formula, system, method, result
gaseous V(SH)2, name: bis(sulfanyl)vanadium, ωB97X-D3(BJ), V Hirshfeld charge 0.45 e; Hirshfeld fragment charge per hydrosulfido ligand -0.23 e; net Hirshfeld spin population at the V site 2.94; Hirshfeld spin population on each sulfanyl ligand 0.03
gaseous VCl3(NHMe), name: trichloro(methylamido)vanadium, ωB97X-D3(BJ), V Hirshfeld charge 0.37 e; Hirshfeld charge q(Cl) per atom -0.15 e; Hirshfeld charge on the methylamido ligand 0.08 e; net Hirshfeld spin population at the V site 1.01; Hirshfeld spin population on each Cl atom 0.01; Hirshfeld spin population on the methylamido ligand -0.07
gaseous VI3⁻, "quartet, anion of: vanadium triiodide", ωB97X-D3(BJ), V Hirshfeld charge 0.10 e; Hirshfeld charge q(I) per atom -0.37 e; net Hirshfeld spin population at the V site 2.82; Hirshfeld spin population on each I atom 0.06